Simulation summary

Crystal	Symmetry	Theory	Minimum Rh–In interatomic distance [Å]	Minimum Ba–In interatomic distance [Å]	Minimum Ba–Rh interatomic distance [Å]
Ba₃Rh₂In₃	Cmcm, no. 63	r2SCAN	2.72	3.39	3.45